an Al vacancy near the interface of pseudomorphic Al0.25Ga0.75N on GaN(0001), 4.2 Å into the Al0.25Ga0.75N from interface 1, the Ga face, (0001), of GaN against Al0.25Ga0.75N, at a site bonded to 4 N / DFT-HSE06 (remark: one site in one model; this method missed its lab check) / 14N isotropic hyperfine interaction at the main spin-bearing atom, charge state -2 37.8 MHz
O vacancy with added N near the amorphous Hf₀.₅Zr₀.₅O₂/amorphous SiO₂ interface, 1.2 Å deep in a-Hf₀.₅Zr₀.₅O₂, measured from interface 1 / DFT-HSE06 (remark: one site in one model; a nearby site is lower; a lower state of another sort isn't counted; a lower structure may be missing; not checked against measurements) / detachment energy of nitrogen as a free atom when the Fermi level lies at midgap of amorphous Hf₀.₅Zr₀.₅O₂ 4.01 eV
aqueous YF₂(H₂O)-OY(OH)₂(H₂O) + H₂O₂ reaction (Y–O cleaved, etchant O–O bond preserved, Y₂O₃ cluster model), 1 M etchant, 3 more waters treated explicitly, bond from the metal to the incoming group forms first / ωB97M-V/SMD//B3LYP-D4 (remark: this method missed its lab check; in ωB97M-V/SMD it lies below a neighboring minimum, so is no barrier from that side; includes the metal's uptake of water; the metal may hold too few waters; forms with a further bridge, which can be much lower, were left out) / TS2 free energy referenced to the free reactants (H-transfer step, T = 25 °C) -86.0 kJ mol⁻¹ / Gibbs free energy change at 25 °C from the isolated reactants to the third transition state (transfer of hydrogen) -99.3 kJ mol⁻¹
AlN(101̄0) with Al-NH₂ and N-H surface groups, one on each top Al and N atom, reaction N-AlMe2* + NH2 → N-AlMe(NH2)* + Me (ligand's substitution by a radical; following N-H* + AlMe3 → N-AlMe2* + CH4; the grafted Al is bonded to one N and one NH2 of the surface), 0.93 nm² surface cell / HSE06-D3(BJ)//r2SCAN+rVV10 (remark: not checked against measurements) / adsorption energy before reaction, E(adsorbed) − E(separated) -0.35 eV / E_rxn (separated products vs. separated reactants) -1.21 eV / reaction energy ΔE, separated reactants → adsorbed products (before desorption) -1.43 eV / energy cost of desorbing the gaseous product from the surface 0.22 eV